Crystal, Case, Theory, Remark, "ΔBE(C 1s) vs. gas-phase TEMAHf (reference C bonded to 2 H, N and C) [eV]", "ΔBE_initial(C 1s) vs. C bonded to 2 H, N and C in gaseous Hf(NEtMe)4 [eV]", "Core-hole screening contribution to the C 1s BE shift, referenced to C bonded to 2 H, N and C in gaseous tetrakis(ethylmethylamino)hafnium [eV]"
α-cristobalite SiO2(101) with 4.9 F per nm², "C atom (bonded to 2 H, N and C; C-N 1.46 Å, C-C 1.53 Å; one of 3 alike) of intact adsorbed Hf(NEtMe)4, coverage 0.61 per nm²", r²SCAN ΔSCF on r²SCAN+rVV10 geometries, not checked against measurements, 0.52, 1.08, -0.56